- Zn3Mg2Te5 (space group I-4m2): HSE12 calculated minimum direct band gap 2.719 eV
- RhCa2 (space group Fm-3m), substitutional Pt impurity at the Rh site, 1-in-16 replacement: r2SCAN lattice parameter a 6.884 angstrom, average distance from the impurity site to the 8 nearest atoms 3.010 angstrom, per-atom volume change ΔV/V_0 0.213 %
- Al6C3N2 (space group R-3m): rSCAN calculated energy gap between occupied and unoccupied states 0.000 eV
- Mg3Ga2Al, (010) film, about 7 Å thick ({001} on the underlying tetragonal axes), with Ag for the outermost Mg: PBEsol (remark: doubtful) E_vac − E_F 4.38 eV
- Sr2Ni4SnSb3 (space group P-4m2): r²SCAN+rVV10 average DOS within approximately ±0.4 eV of the Fermi level 0.556 states/eV per atom
- Po2S3O (space group Pn-3m): rSCAN (remark: doubtful: it includes the strain energy of another functional's geometry) E_f 0.13 eV atom⁻¹
- AcHO2 (space group P21): HSE06 lattice parameter a 4.483 angstrom, cell parameter along the b axis 4.088 angstrom, c-axis length 6.647 angstrom
- Sn3S4Se2 (space group R3): HISS calculated band gap 2.31 eV